Calculations on beta-CuCNS [R3m] with revTPSS yield a directionally averaged hole effective mass (harmonic mean) of 0.750 m0.
With rSCAN, we obtain for CuLiO2Sr [No. 74] (1/1 SL) (remark: doubtful: it includes the strain energy of another functional's geometry) a formation energy of -1.9 eV/atom.